Computed values

When the reaction Ru(tmm)(CO)3 → RuC7H6O3(CH3)* (in which the surface's Si-C bond parts, with what it took from the surface in brackets; Ru(tmm)(CO)3 = tricarbonyl(trimethylenemethane)ruthenium) on a-SiO2 (4.1 Si-CH3/nm²) (surface cell area 1.45 nm², p = 10 Pa) is calculated with transition-state theory on rev-vdW-DF2//r²SCAN+rVV10 (remark: this method missed its lab check on sticking probabilities; may include the release of crowding strain; one patch of a glass that a learned potential made; the saddle may be that of another motion; the slab may have a lower form; with estimated vibrations), the log10 of the net rate per site in s⁻¹, ignoring competing reactions (150 °C) is -33.5, the log10 of the net rate per site in s⁻¹, ignoring competing reactions (250 °C) is -26.7, the log10 of the net rate per site in s⁻¹, ignoring competing reactions (350 °C) is -22.1 and the log10 of the net rate per site in s⁻¹, ignoring competing reactions (450 °C) is -18.7.